First-principles data

PBE gives VNbZnCdO7 (space group P1) a mean electron mass of 1.83 m_e.

rev-vdW-DF2 predicts that a sheet of GeO (space group P4/nmm) (5-layer-thick film) has a mean electron mass of 0.36 m_e.

PBE predicts that Re2CaBaH18 (space group P-3m1) has a mean electron mass of 1.55 m_e.

r2SCAN predicts that InAl5N2P4 (space group Pm) has a mean electron mass of 0.25 m_e.